Simulation summary

Q: What does r²SCAN+rVV10 give for C15H11ClO2 [P21]?
A: The formation energy is -0.14 eV per atom.

Task: estimate the r²SCAN+U+rVV10 result for KCuMoCl6 [No. 15].
Answer: electron density of states mass 15 m_e, effective density of conduction states at 300 K 1.4e+21 per cm³, distance to the next conduction band of its spin 0.00 eV, hole mass 19 m_e, hole density of states mass 8.5 m_e and effective density of valence states at 300 K 6.2e+20 per cm³

Q: What does r²SCAN+U give for Ni(VO)2(PO4)2·4H2O [No. 87]?
A: The other spins edge below the valence band top is 1.21 eV and the other spins edge above the conduction band bottom is 0.74 eV.

Task: estimate the DFT (r2SCAN) result for Ta4NbGe3 [No. 140].
Answer: electrons per atom (filled shells, Ge 4p) 2.9 and band centre from the Fermi level (filled shells, Ge 4p) -4.08 eV

Q: What does DFT (r2SCAN) give for ScMo6S8 [No. 1]?
A: The bulk modulus is 84 GPa.

Task: estimate the r²SCAN+rVV10 result for C6H7N5O4S [P-1].
Answer: elastic constant (C11) 21.7 GPa, elastic constant (C12) 9.3 GPa, elastic constant (C13) 15.2 GPa, elastic constant (C22) 56.1 GPa, elastic constant (C23) 36.6 GPa and elastic constant (C33) 57.2 GPa

Q: What does DFT (r2SCAN) give for YScSn [No. 139]?
A: The nearest neighbours (Sc–Sn) is 3.06 Å and the nearest neighbours (Y–Sn) is 3.17 Å.

Task: estimate the DFT (r2SCAN) result for Cr2MnC [Cmcm].
Answer: quadrupole coupling size (Mn) 13.4 MHz, highest NQR line (Mn) 3.73 MHz, field gradient Vzz (C) 0.76 ×10²¹ V/m² and field gradient's asymmetry (C) 0.70